Q: What does B3LYP-D4/C-PCM with no outer waters give for aqueous [SiF3(OH)2]⁻ (trigonal bipyramidal, singlet)?
A: The minimum silicon-to-fluorine bond distance is 1.648 Å, the length of the longest silicon–fluorine bond is 1.728 Å and the r(Si-OH) is 1.672 Å.

Task: estimate the B3LYP-D4/C-PCM with no outer waters result for [SiF₂(OH)₃]− in water (singlet trigonal-bipyramidal complex).
Answer: minimum silicon-to-fluorine bond distance 1.698 Å, length of the longest silicon–fluorine bond 1.755 Å and r(Si-OH) 1.681 Å